1. Sc3AsSeS (space group Imm2, No. 44): AM05 (remark: doubtful: it includes the strain energy of another functional's geometry) ΔE_mix vs. Immm Sc3AsSe2 and Immm Sc3AsS2 3.923 meV atom⁻¹